First-principles data

crystal  space group  method  bulk modulus [GPa]
Sc<sub>3</sub>AlN<sub>4</sub>  C2/m  r2SCAN  220
ZnNiTi2O6  R3  PET-OMat-S (machine-learned potential)  172
Sc2AlN3  I4/mmm  PET-OMat-S (machine-learned potential)  198
ZrSi5N8  I-4  PET-OMat-S (machine-learned potential)  218